Compound & Case & Method & Remark & Binding energy of occupied level 14, counted from the highest, with levels of like energy grouped [eV] & Binding energy of occupied level 15, counted from the highest, with levels of like energy grouped [eV] & Binding energy of occupied level 16, counted from the highest, with levels of like energy grouped [eV] & Binding energy of occupied level 17, counted from the highest, with levels of like energy grouped [eV] \\
\hline
gaseous AsMe2(OiPr) & name: isopropoxydimethylarsine & G0W0@ωB97X-D3(BJ)//ωB97X-D3(BJ) & not checked against measurements & 22.3 & 23.2 & 24.5 & 30.3 \\